Computed values

[LAK on r2SCAN geometries] low-density non-crystalline InGaZnO4 (mass density 4.75 g/cm³), O atom (bonded to 1 In and 3 Zn; 3.46 Å from the defect) at an O vacancy holding two H (charge +2; as one H on metal and a hydroxyl; the missing O was bonded to 2 In, 1 Ga and 1 Zn; nearest metals Zn at 2.0 Å, Ga at 2.1 Å, In at 2.6 Å, In at 2.7 Å and Ga at 3.3 Å) (remark: such values missed their lab check; a learned potential made the glass): ¹⁷O quadrupolar coupling constant C_Q = -1.62 MHz